First-principles data

| crystal | symmetry | case | functional | result |
|---|---|---|---|---|
| NbMoS3Se | P3m1 | chlorine on the sulfur site (site 2 of 6), doped with 5.56% chlorine | PBE+D3(BJ) | density of states within about 0.4 eV of the Fermi level 0.479 states/eV per atom |
| Al3InSb2As2 | Cmm2 | - | DFT-PBEsol | hole mass (harmonic mean over directions) 0.128 m_e |